ordered CdSe0.25S0.75 (P-43m, #215) by DFT-PBEsol => maximum zone-centre vibrational frequency of the computational cell 277.3 cm-1, energy of mixing ΔE_mix (reference states: CdSe and CdS, both in space group F-43m) 4.499 meV/atom
La2YSe3 (Immm) by PET-OMAD-S (machine-learned potential) => compression modulus 68 GPa
KTlCl2 (P-3m1, #164), (10-10) slab, 3.7 Å thick film by HSE06@PBE => calculated minimum direct band gap 4.317 eV
tetragonal scheelite BVO by DFT-r2SCAN => lattice parameter along the a axis 5.130 Å, cell parameter along the c axis 11.62 Å [experiment: a = 5.147, c = 11.722 Å (tetragonal scheelite type)]
Zn2HfO4 (Fd-3m) by MACE-MPA-0 (machine-learned potential) => νH 0.354, longitudinal acoustic velocity (polycrystalline average) 5.238 km/s, polycrystalline transverse sound velocity 2.491 km/s, elastic-constant Debye temperature TD 363.8 K
orthorhombic PdSn, (010) slab, 7.9 Å thick film by DFT (LDA) => DOS within ~0.2 eV of EF 0.422 states/eV per atom
InSbTe3 (R3m, #160), free-standing 2D crystal, 2L by PBE+D3(BJ) (remark: doubtful) => workfunction 4.5 eV
ordered Sr0.25Ca0.75Si2 (C222, #21) by PET-OMAD-S (machine-learned potential) => formation enthalpy -0.4 eV/atom
ordered ZrGe0.5Si1.5N4 (Pm, #6) by PW91 => volume 13 A^3/atom
silicon-I, (001) slab, d_slab = 8.2 Å, hydrogen termination by DFT-PBEsol => electron affinity (EA) 3.7 eV
YSc2InN4 (I-4m2, #119) by DFT-PBEsol => calculated minimum direct band gap 0.667 eV
CsNbF6 (cesium hexafluoroniobate) (R-3, #148), (11-20) slab, 12.0 Å thick film by PET-MAD-S 1.6 (machine-learned potential) => surface formation energy 0.1 J m⁻²